Q: What does HSE06 on r²SCAN geometries give for an O atom (bonded to 2 In and 1 Ga; 3.19 Å from the defect) at an O vacancy holding two H (charge 0; as two H on metals; the missing O was bonded to 2 In and 2 Zn; nearest metals Zn at 2.1 Å, In at 2.2 Å, Zn at 2.6 Å, In at 3.2 Å and Ga at 3.4 Å) in low-density a-InGaZnO<sub>4</sub> (ρ = 5.24 g/cm³) (remark: such values missed their lab check; a learned potential made the glass; includes a lasting rearrangement of the glass)?
A: The ¹⁷O QCC (C_Q) is 5.18 MHz.